Computed values

Within HSE, Cu₂Mg₂Ba₃As₄ (P3̄m1) is found to have a formation enthalpy of -1.00 eV/atom.